DFT results

DFT (r2SCAN) run on orthorhombic YPt₂ (Imma, No. 74) finished: net magnetization = 0.0 μB per atom
hybrid DFT (HSE06) run on orthorhombic Gd₃AlO₆ (Cmc2₁, No. 36) finished: calculated min. direct gap = 5.93 eV
hybrid DFT (HSE06) run on tetragonal ThP₂S₆ (P4₂/m, No. 84) finished: calculated energy gap = 3.5 eV
r2SCAN+DMFT at 600 K with a fixed double counting, paramagnetic run on cubic Ta₆Co₁₆Ge₇ (Fm-3m, No. 225) finished: calculated paramagnetic-phase band gap from dynamical mean-field theory = 0.0 eV, effective mass enhancement from dynamical mean-field theory = 1.38, DMFT electronic specific heat coefficient per formula unit = 93.4 mJ/(mol K²), largest single-axis instantaneous local moment from dynamical mean-field theory = 1.40 μ_B, max. long-lived local moment mz (DMFT, PM phase) = 0.21 μ_B
hybrid DFT (HSE06) run on Ca4MnO5 (C2/m) finished: net magnetization = 0.0 μB per atom
r2SCAN+U run on triclinic K₄Ni₃O₆ (P1, No. 1) finished: max. atomic moment = 0.79 μ_B, magnetization = 0.00 T, E(lowest non-FM order) − E(FM) = -2 meV per magnetic atom
r2SCAN+U run on Sr3TiVO7 (I4mm) finished: calculated energy gap = 0.7 eV
r2SCAN+rVV10 run on orthorhombic SrSi₆N₈ (Imm2, No. 44) finished: net magnetization = 0.0 μB per atom
r2SCAN+rVV10 run on monoclinic ordered SnSe₀.₅S₀.₅ (P2₁/m, No. 11) finished: cell volume per atom = 26 Å³/atom
DFT (r2SCAN) run on orthorhombic La₃ZnO₆ (Cmc2₁, No. 36) finished: net magnetization = 0.1 μB per atom
DFT (r2SCAN) run on monoclinic Y₂Hf₂N₃ (C2/m, No. 12), (31-1) slab finished: surface energy γ = 1.3 J/m²
r2SCAN+U run on MgCoGe2O6 (C2/c) finished: enthalpy of formation = -2.1 eV per atom